[MACE-MPA-0 (machine-learned potential)] GeSiO4 in P1, P1 order with 25% unlike pairs (remark: doubtful): energy relative to the C2 ordering with 75% unlike pairs = -9.950 meV atom⁻¹